First-principles data

AgIn₃ in Pm-3m, magnesium substituting for indium (10-fold site), 1/18 substitution / r2SCAN / substitutional energy: -0.2 eV
HfSeTe₃Zr in Cm / r2SCAN+D3(BJ) / lattice constant a: 14.97 angstrom / lattice parameter b: 3.931 angstrom / c-axis lattice parameter: 6.793 angstrom
CoO₂, nickel substituting for cobalt in a sheet, 1/12 substitution / r2SCAN+rVV10 / substitutional energy: 0.4 eV
Mo₃S₂Se₈W₂ in Cm, 2D form, 1 monolayer / r2SCAN+D3(BJ)-ATM / harmonic average of the effective mass of holes over crystal directions: 0.520 m₀
Ga5N2PAs2 in R3m, Te substituting for As (site 2 of 2), 1 in 8 / r2SCAN+rVV10+SOC (remark: doubtful) / substitutional energy: 1.0 eV
Au₅Cu in Cmmm, (100) surface, film thickness 9.8 Å / SOGGA (remark: doubtful) / density of states within about 0.2 eV of the Fermi energy: 0.359 states/eV per atom
FeGeSc in P4/nmm, chromium substituting for iron, 1/8 substitution / HSE12 / density of states within about 0.4 eV of the Fermi energy: 0.272 states/eV per atom / spin polarization around the Fermi energy: -18.30 % / cell spin magnetic moment: 24.03 μ_B / largest atomic spin magnetic moment: 3.258 μ_B
chalcopyrite CdSiAs2 in I-42d / r2SCAN / crystal density: 5.033 g cm⁻³ / ⟨dNN⟩: 2.436 angstrom / lattice constant a: 5.918 angstrom / c-axis lattice parameter: 10.94 angstrom / mean interatomic distance between arsenic and its 4 nearest neighbouring atoms: 2.507 angstrom [measured: density 5.117 g/cm³ (chalcopyrite, X-ray), a = 5.885, c = 10.881 Å (chalcopyrite, 298 K)]
Cd₂O₆WZn in P2₁/c, antimony substituting for zinc, 1/4 substitution / r2SCAN / lattice constant a: 5.430 angstrom / lattice parameter b: 5.534 angstrom / c-axis lattice parameter: 9.554 angstrom / mean dopant–neighbour distance over the 6 closest atoms: 2.221 angstrom / per-atom volume change ΔV/V0: 3.159 %
AsCuPd₆ in C2/m, zinc substituting for copper, 1/4 substitution / HSE06 / substitutional energy: -0.8 eV
ilmenite-type GeO₃Zn, cobalt substituting for zinc, 12.5% Co substitution / PBEsol / cell spin magnetic moment: 3 μ_B / largest atomic spin magnetic moment: 2.504 μ_B
NaBa2RuO6 in Fm-3m / HSE06 / largest atomic spin magnetic moment: 0.692 μ_B
V5Cr4Zn in P4/mmm, (101) surface, 11.4 Å film / HSE12s / calculated band gap: 0.0 eV
AlAu₄ScZn₂ in R-3m, neutral antisite gold on the scandium sublattice, 32-atom cell, μi = μi(pure element) / SOGGA (remark: doubtful: it includes the strain energy of another functional's geometry) / energy of formation: 2.1 eV
HgSe₂Zn in P-4m2, neutral interstitial oxygen, 32-atom cell, μi = μi(pure element) / r2SCAN+D3(BJ)-ATM (remark: doubtful: it includes the strain energy of another functional's geometry) / energy of formation: 0.0 eV
ZrTaIr2Si2 in P21/m, Mo substituting for Ta, 1 in 4 / HSE06 / density of states within about 0.4 eV of the Fermi energy: 0.344 states/eV per atom
Cs2Hg3Ge2S8 in P-1, (001) surface, 8.5 Å film / TM / electron affinity χ: 3.6 eV
MgS₄TeZn₄ in R3m, (11-20) surface, film thickness 5.9 Å / OFR2 / ionization energy: 5.6 eV
Tl2InN3O6 in C2 / MGGAC / calculated band gap: 1.4 eV
Ni₃PtSi₄Zr₂ in P-4m2, neutral vacant zirconium site, 40-atom cell, μi = μi(pure element) / r2SCAN / energy of formation: 3.9 eV
Cd2Zn3Hg3S6Se2 in P1 / PBE0 / calculated band gap: 2.2 eV
IrO₂ in P4₂/mnm, erbium substituting for iridium, 1/8 substitution / PBEsol / density of states within about 0.4 eV of the Fermi energy: 0.660 states/eV per atom / spin polarization around the Fermi energy: -23.10 % / cell spin magnetic moment: 3.494 μ_B / largest atomic spin magnetic moment: 2.839 μ_B
F₆Pb₂Sr in Immm, neutral vacant fluorine site (10-fold site), 36-atom host supercell / r2SCAN / cell spin magnetic moment: 1 μ_B / largest atomic spin magnetic moment: 0.096 μ_B
Co₈MoTaTi₂ in Pmm2, vanadium substituting for titanium (next to 12 Co, 2 Ta and 2 Ti), 1/4 substitution / r2SCAN (remark: doubtful) / lattice constant a: 4.724 angstrom / lattice parameter b: 4.732 angstrom / c-axis lattice parameter: 6.685 angstrom / mean dopant–neighbour distance over the 16 closest atoms: 2.797 angstrom / per-atom volume change ΔV/V0: -0.631 %